| crystal | symmetry | functional | magnitude of the Am spin magnetic moment with spin-orbit coupling [Bohr magnetons] | magnitude of the Se spin magnetic moment with spin-orbit coupling [Bohr magnetons] | magnitude of the S spin magnetic moment with spin-orbit coupling [Bohr magnetons] | total spin moment M_spin with spin–orbit coupling (SOC) [μB per formula unit] |
|---|---|---|---|---|---|---|
| Am4Se7S | No. 1 | r²SCAN | 5.88 | 0.12 | 0.14 | 23.81 |